Calculated properties

r2SCAN + spin-orbit coupling run on HfNiGa in P-62m, r2SCAN structure finished: ballistic-limit conductance per cross-sectional area, current crossing the (0001) plane = 0.581 ×10¹⁵ S/m², ballistic-limit conductance per cross-sectional area, current crossing the (10-10) plane = 0.0736 ×10¹⁵ S/m², ballistic-limit conductance per cross-sectional area, current crossing the (11-20) plane = 0.0735 ×10¹⁵ S/m², ballistic-limit conductance per cross-sectional area, current crossing the (10-11) plane = 0.505 ×10¹⁵ S/m²
hybrid DFT (HSE06) run on SrIr2B2 in Fddd, r²SCAN geometry, a < b < c setting finished: ballistic-limit conductance per cross-sectional area, current crossing the (111) plane = 0.144 ×10¹⁵ S/m²
LAK run on Li2Ga in Cmcm, crystal structure from r2SCAN, cell edges c, a, b in order of increasing length finished: ballistic-limit conductance per cross-sectional area, current crossing the (111) plane = 0.503 ×10¹⁵ S/m²
hybrid DFT (HSE06) run on Au2InGa2 in P63/mmc (remark: not checked against measurements) finished: ballistic-limit conductance per cross-sectional area, current crossing the (0001) plane = 0.481 ×10¹⁵ S/m², ballistic-limit conductance per cross-sectional area, current crossing the (10-10) plane = 0.687 ×10¹⁵ S/m², ballistic-limit conductance per cross-sectional area, current crossing the (11-20) plane = 0.698 ×10¹⁵ S/m², ballistic-limit conductance per cross-sectional area, current crossing the (10-11) plane = 0.674 ×10¹⁵ S/m², direction-averaged specific Sharvin conductance = 0.617 ×10¹⁵ S/m²
DFT (r2SCAN) run on SrCu2As2 in I4/mmm, r2SCAN-optimized geometry finished: ballistic-limit conductance per cross-sectional area, current crossing the (001) plane = 0.339 ×10¹⁵ S/m², ballistic-limit conductance per cross-sectional area, current crossing the (100) plane = 0.412 ×10¹⁵ S/m², ballistic-limit conductance per cross-sectional area, current crossing the (110) plane = 0.412 ×10¹⁵ S/m², ballistic-limit conductance per cross-sectional area, current crossing the (101) plane = 0.399 ×10¹⁵ S/m², ballistic-limit conductance per cross-sectional area, current crossing the (111) plane = 0.409 ×10¹⁵ S/m²
LAK run on Ca2Ni3Ge2 in Pmma, r2SCAN structure, axes b < c < a finished: ballistic-limit conductance per cross-sectional area, current crossing the (111) plane = 0.429 ×10¹⁵ S/m²
hybrid DFT (HSE06) run on LaNiAsO in P4/nmm, r2SCAN-optimized geometry finished: ballistic-limit conductance per cross-sectional area, current crossing the (001) plane = 0.0385 ×10¹⁵ S/m², ballistic-limit conductance per cross-sectional area, current crossing the (100) plane = 0.546 ×10¹⁵ S/m², ballistic-limit conductance per cross-sectional area, current crossing the (110) plane = 0.502 ×10¹⁵ S/m², ballistic-limit conductance per cross-sectional area, current crossing the (101) plane = 0.489 ×10¹⁵ S/m², ballistic-limit conductance per cross-sectional area, current crossing the (111) plane = 0.474 ×10¹⁵ S/m²
LAK run on NaAuSn in Pnma, r2SCAN-relaxed structure, b < a < c finished: ballistic-limit conductance per cross-sectional area, current crossing the (111) plane = 0.312 ×10¹⁵ S/m²
DFT (r2SCAN) run on YOsB2 in Pnma, r2SCAN-relaxed structure, b < a < c finished: ballistic-limit conductance per cross-sectional area, current crossing the (111) plane = 0.231 ×10¹⁵ S/m²
r2SCAN + spin-orbit coupling run on SrIrIn4 in Pmma, crystal structure from r²SCAN, cell edges b, c, a in order of increasing length finished: ballistic-limit conductance per cross-sectional area, current crossing the (111) plane = 0.271 ×10¹⁵ S/m²
DFT (r2SCAN) run on AlB2-type CaGa2 in P6/mmm, r2SCAN-optimized geometry (remark: the lattice has imaginary phonons at 295 K in one or more functionals) finished: ballistic-limit conductance per cross-sectional area, current crossing the (0001) plane = 0.460 ×10¹⁵ S/m², ballistic-limit conductance per cross-sectional area, current crossing the (10-10) plane = 0.454 ×10¹⁵ S/m², ballistic-limit conductance per cross-sectional area, current crossing the (11-20) plane = 0.457 ×10¹⁵ S/m², ballistic-limit conductance per cross-sectional area, current crossing the (10-11) plane = 0.459 ×10¹⁵ S/m²
DFT (r2SCAN) run on LuNi in Pnma, crystal structure from r²SCAN, cell edges b, c, a in order of increasing length finished: ballistic-limit conductance per cross-sectional area, current crossing the (111) plane = 0.574 ×10¹⁵ S/m²
r2SCAN + spin-orbit coupling run on MoNi3 in Pmmn, r2SCAN structure, axes a < c < b finished: ballistic-limit conductance per cross-sectional area, current crossing the (001) plane = 0.387 ×10¹⁵ S/m², ballistic-limit conductance per cross-sectional area, current crossing the (100) plane = 0.457 ×10¹⁵ S/m², ballistic-limit conductance per cross-sectional area, current crossing the (010) plane = 1.17 ×10¹⁵ S/m², ballistic-limit conductance per cross-sectional area, current crossing the (110) plane = 0.808 ×10¹⁵ S/m², ballistic-limit conductance per cross-sectional area, current crossing the (101) plane = 0.450 ×10¹⁵ S/m², ballistic-limit conductance per cross-sectional area, current crossing the (011) plane = 0.810 ×10¹⁵ S/m²
LAK run on Nb7B6C3 in Cmmm, r²SCAN meta-GGA geometry, axes labelled b, c, a from longest to shortest finished: ballistic-limit conductance per cross-sectional area, current crossing the (111) plane = 0.334 ×10¹⁵ S/m²
r2SCAN + spin-orbit coupling run on CsCl-type LuPd in Pm-3m, r2SCAN structure finished: ballistic-limit conductance per cross-sectional area, current crossing the (001) plane = 0.784 ×10¹⁵ S/m², ballistic-limit conductance per cross-sectional area, current crossing the (110) plane = 0.888 ×10¹⁵ S/m², ballistic-limit conductance per cross-sectional area, current crossing the (111) plane = 0.932 ×10¹⁵ S/m²
r2SCAN + spin-orbit coupling run on Zr3Cu4Si2 in P-62m, r2SCAN-optimized geometry finished: ballistic-limit conductance per cross-sectional area, current crossing the (0001) plane = 0.236 ×10¹⁵ S/m², ballistic-limit conductance per cross-sectional area, current crossing the (10-10) plane = 0.231 ×10¹⁵ S/m², ballistic-limit conductance per cross-sectional area, current crossing the (11-20) plane = 0.227 ×10¹⁵ S/m², ballistic-limit conductance per cross-sectional area, current crossing the (10-11) plane = 0.247 ×10¹⁵ S/m²
hybrid DFT (HSE06) run on BiReO4 in Cmcm, r²SCAN meta-GGA geometry, axes labelled b, c, a from longest to shortest finished: ballistic-limit conductance per cross-sectional area, current crossing the (001) plane = 0.301 ×10¹⁵ S/m², ballistic-limit conductance per cross-sectional area, current crossing the (100) plane = 0.380 ×10¹⁵ S/m², ballistic-limit conductance per cross-sectional area, current crossing the (010) plane = 0.0374 ×10¹⁵ S/m², ballistic-limit conductance per cross-sectional area, current crossing the (110) plane = 0.372 ×10¹⁵ S/m², ballistic-limit conductance per cross-sectional area, current crossing the (101) plane = 0.448 ×10¹⁵ S/m², ballistic-limit conductance per cross-sectional area, current crossing the (011) plane = 0.283 ×10¹⁵ S/m²
DFT (PBEsol) run on SnNb3S6 in P6322, r2SCAN structure finished: ballistic-limit conductance per cross-sectional area, current crossing the (0001) plane = 0.0594 ×10¹⁵ S/m², ballistic-limit conductance per cross-sectional area, current crossing the (10-10) plane = 0.254 ×10¹⁵ S/m², ballistic-limit conductance per cross-sectional area, current crossing the (11-20) plane = 0.254 ×10¹⁵ S/m², ballistic-limit conductance per cross-sectional area, current crossing the (10-11) plane = 0.241 ×10¹⁵ S/m²
DFT (PBEsol) run on LuAg4 in I4/m, r2SCAN-optimized geometry finished: ballistic-limit conductance per cross-sectional area, current crossing the (001) plane = 0.481 ×10¹⁵ S/m², ballistic-limit conductance per cross-sectional area, current crossing the (100) plane = 0.443 ×10¹⁵ S/m², ballistic-limit conductance per cross-sectional area, current crossing the (110) plane = 0.462 ×10¹⁵ S/m², ballistic-limit conductance per cross-sectional area, current crossing the (101) plane = 0.502 ×10¹⁵ S/m², ballistic-limit conductance per cross-sectional area, current crossing the (111) plane = 0.510 ×10¹⁵ S/m²
LAK run on CaZnGe in P6_3/mmc, r2SCAN-optimized geometry (remark: its Fermi surface is small, so slight doping could change this greatly) finished: ballistic-limit conductance per cross-sectional area, current crossing the (0001) plane = 0.0413 ×10¹⁵ S/m², ballistic-limit conductance per cross-sectional area, current crossing the (10-10) plane = 0.0428 ×10¹⁵ S/m², ballistic-limit conductance per cross-sectional area, current crossing the (11-20) plane = 0.0430 ×10¹⁵ S/m², ballistic-limit conductance per cross-sectional area, current crossing the (10-11) plane = 0.0433 ×10¹⁵ S/m²
hybrid DFT (HSE06) run on Sr3Sn5 in Cmcm, r2SCAN-relaxed structure, b < a < c finished: ballistic-limit conductance per cross-sectional area, current crossing the (111) plane = 0.234 ×10¹⁵ S/m²
DFT (PBEsol) run on Mg3Ru2 in P4_132, r2SCAN-optimized geometry finished: ballistic-limit conductance per cross-sectional area, current crossing the (001) plane = 0.227 ×10¹⁵ S/m², ballistic-limit conductance per cross-sectional area, current crossing the (110) plane = 0.235 ×10¹⁵ S/m², ballistic-limit conductance per cross-sectional area, current crossing the (111) plane = 0.249 ×10¹⁵ S/m²
hybrid DFT (HSE06) run on Heusler YAu2In in Fm-3m, r2SCAN-optimized geometry finished: ballistic-limit conductance per cross-sectional area, current crossing the (001) plane = 0.595 ×10¹⁵ S/m², ballistic-limit conductance per cross-sectional area, current crossing the (110) plane = 0.593 ×10¹⁵ S/m², ballistic-limit conductance per cross-sectional area, current crossing the (111) plane = 0.633 ×10¹⁵ S/m²
DFT (PBEsol) run on Y2MgCu2 in P4/mbm, r2SCAN-optimized geometry finished: ballistic-limit conductance per cross-sectional area, current crossing the (001) plane = 0.531 ×10¹⁵ S/m², ballistic-limit conductance per cross-sectional area, current crossing the (100) plane = 0.605 ×10¹⁵ S/m², ballistic-limit conductance per cross-sectional area, current crossing the (110) plane = 0.592 ×10¹⁵ S/m², ballistic-limit conductance per cross-sectional area, current crossing the (101) plane = 0.589 ×10¹⁵ S/m², ballistic-limit conductance per cross-sectional area, current crossing the (111) plane = 0.602 ×10¹⁵ S/m²
r2SCAN + spin-orbit coupling run on Li4Sr3Sb4 in Immm, r²SCAN geometry, a < b < c setting (remark: without dispersion, so weakly bound layers or chains may lie too far apart) finished: ballistic-limit conductance per cross-sectional area, current crossing the (001) plane = 0.0214 ×10¹⁵ S/m², ballistic-limit conductance per cross-sectional area, current crossing the (100) plane = 0.0484 ×10¹⁵ S/m², ballistic-limit conductance per cross-sectional area, current crossing the (010) plane = 0.0798 ×10¹⁵ S/m², ballistic-limit conductance per cross-sectional area, current crossing the (110) plane = 0.0613 ×10¹⁵ S/m², ballistic-limit conductance per cross-sectional area, current crossing the (101) plane = 0.0468 ×10¹⁵ S/m², ballistic-limit conductance per cross-sectional area, current crossing the (011) plane = 0.0732 ×10¹⁵ S/m²
hybrid DFT (HSE06) run on Li2Rh3B2 in Pbam, crystal structure from r2SCAN, cell edges c, a, b in order of increasing length finished: ballistic-limit conductance per cross-sectional area, current crossing the (001) plane = 0.385 ×10¹⁵ S/m², ballistic-limit conductance per cross-sectional area, current crossing the (100) plane = 0.298 ×10¹⁵ S/m², ballistic-limit conductance per cross-sectional area, current crossing the (010) plane = 0.259 ×10¹⁵ S/m², ballistic-limit conductance per cross-sectional area, current crossing the (110) plane = 0.287 ×10¹⁵ S/m², ballistic-limit conductance per cross-sectional area, current crossing the (101) plane = 0.362 ×10¹⁵ S/m², ballistic-limit conductance per cross-sectional area, current crossing the (011) plane = 0.372 ×10¹⁵ S/m²
hybrid DFT (HSE06) run on K2Ni12As7 in P-6, r2SCAN structure finished: ballistic-limit conductance per cross-sectional area, current crossing the (0001) plane = 0.560 ×10¹⁵ S/m², ballistic-limit conductance per cross-sectional area, current crossing the (10-10) plane = 0.221 ×10¹⁵ S/m², ballistic-limit conductance per cross-sectional area, current crossing the (11-20) plane = 0.219 ×10¹⁵ S/m², ballistic-limit conductance per cross-sectional area, current crossing the (10-11) plane = 0.514 ×10¹⁵ S/m²
r2SCAN + spin-orbit coupling run on C15 NbBe2, r2SCAN-optimized geometry finished: ballistic-limit conductance per cross-sectional area, current crossing the (001) plane = 0.386 ×10¹⁵ S/m², ballistic-limit conductance per cross-sectional area, current crossing the (110) plane = 0.392 ×10¹⁵ S/m², ballistic-limit conductance per cross-sectional area, current crossing the (111) plane = 0.390 ×10¹⁵ S/m²
hybrid DFT (HSE06) run on LuPdAl in P-62m (remark: not checked against measurements; the lattice has imaginary phonons at 295 K in one or more functionals) finished: ballistic-limit conductance per cross-sectional area, current crossing the (0001) plane = 0.737 ×10¹⁵ S/m², ballistic-limit conductance per cross-sectional area, current crossing the (10-10) plane = 0.439 ×10¹⁵ S/m², ballistic-limit conductance per cross-sectional area, current crossing the (11-20) plane = 0.446 ×10¹⁵ S/m², ballistic-limit conductance per cross-sectional area, current crossing the (10-11) plane = 0.737 ×10¹⁵ S/m², direction-averaged specific Sharvin conductance = 0.608 ×10¹⁵ S/m²
LAK run on hcp Zn in P6_3/mmc, r2SCAN-optimized geometry finished: ballistic-limit conductance per cross-sectional area, current crossing the (0001) plane = 0.818 ×10¹⁵ S/m², ballistic-limit conductance per cross-sectional area, current crossing the (10-10) plane = 0.680 ×10¹⁵ S/m², ballistic-limit conductance per cross-sectional area, current crossing the (11-20) plane = 0.724 ×10¹⁵ S/m², ballistic-limit conductance per cross-sectional area, current crossing the (10-11) plane = 0.737 ×10¹⁵ S/m²
DFT (PBEsol) run on CrB-type ZrAl in Cmcm (remark: not checked against measurements) finished: ballistic-limit conductance per cross-sectional area, current crossing the (111) plane = 0.708 ×10¹⁵ S/m², direction-averaged specific Sharvin conductance = 0.580 ×10¹⁵ S/m²
LAK run on LuPtAl in Pnma, r2SCAN-relaxed structure, b < a < c finished: ballistic-limit conductance per cross-sectional area, current crossing the (001) plane = 0.315 ×10¹⁵ S/m², ballistic-limit conductance per cross-sectional area, current crossing the (100) plane = 0.417 ×10¹⁵ S/m², ballistic-limit conductance per cross-sectional area, current crossing the (010) plane = 0.435 ×10¹⁵ S/m², ballistic-limit conductance per cross-sectional area, current crossing the (110) plane = 0.450 ×10¹⁵ S/m², ballistic-limit conductance per cross-sectional area, current crossing the (101) plane = 0.411 ×10¹⁵ S/m², ballistic-limit conductance per cross-sectional area, current crossing the (011) plane = 0.420 ×10¹⁵ S/m²